First-principles data

formula & symmetry & functional & R at λ = 450 nm [%] & R at λ = 550 nm [%] & R at λ = 633 nm [%] & R at λ = 650 nm [%] \\
\hline
SnLa$_{2}$SrC & P4/mmm, no. 123 & r2SCAN & 47 & 41 & 40 & 40 \\